First-principles data

tetragonal Sc$_2$NiZn in P4/mmm | r²SCAN | V/N: 17.0 Å³/atom